First-principles data

Co3Ag (Pmmm), +3% biaxial strain in the (001) plane, other dimensions held | EAM (force field) | E(ε) − E(0): 22.95 meV/atom | ⟨σ_∥⟩ (tension positive): 9.052 GPa
scandium aluminum nitride ScAl3N4 (P3m1, No. 156) | PBE | electron effective mass m*: 0.93 m_0